SrZrN2 (#122), at 3 GPa | HSE06 hybrid DFT | average electron effective mass: 0.56 m₀
alpha-NiMoO4, ε_biax = +1.6% in the (001) plane | r2SCAN meta-GGA | volume: 12 Å³/atom
CuGa4MnSe8 (#160), ε_biax = +4.5% in the (0001) plane | GGA-PBEsol | density of states N(E) averaged over approximately EF ± 0.4 eV: 0.270 states/eV per atom | degree of spin polarisation around EF: 8.10 % | max. atomic spin moment ms: 3.530 Bohr magnetons | E_strained − E_unstrained: 32.83 meV per atom | avg. in-plane stress (+ = tension): 5.262 GPa
2H delafossite CuAlO2 | M06-2X | strong-absorption onset (α = 10 μm⁻¹): 7.519 eV | reflectivity at 589 nm: 8.852 % | refractive index at 589 nm: 1.847 | Im(ñ) at 589 nm: 0.000 | refractive index at 193 nm: 2.210 | Im(ñ) at 193 nm: 0.000
VTe2 (#186), at 1 GPa | HSE06 hybrid DFT | calculated band gap Eg: 0.0 eV
Na2NiCrF7 (#74), ε_biax = -1% in the (001) plane | GGA-PBEsol | max. atomic spin moment ms: 2.837 Bohr magnetons | E_strained − E_unstrained: 1.418 meV per atom | avg. in-plane stress (+ = tension): -1.409 GPa
Sn3Mg2Se2Te3 (#71), ε_biax = +0.75% in the (001) plane | DFT-LDA | calculated minimum direct energy gap: 0.525 eV
Zr2CoSi2 (#12) | SevenNet-0 (machine-learned potential) | volume: 16 Å³/atom